trigonal ScMo₃Fe₈ (space group P3m1, #156) by DFT (r2SCAN) => elastic tensor component C11 310 GPa, elastic tensor component C12 109 GPa, elastic tensor component C13 101 GPa, elastic tensor component C33 311 GPa, elastic tensor component C44 82.0 GPa, elastic tensor component C14 5.9 GPa
monoclinic AgPt₂Se₄ (space group P2/m, #10) by DFT (r2SCAN) => elastic tensor component C44 23.0 GPa, elastic tensor component C55 16.2 GPa, elastic tensor component C66 27.8 GPa, elastic tensor component C15 -1.8 GPa, elastic tensor component C25 -2.3 GPa, elastic tensor component C35 0.9 GPa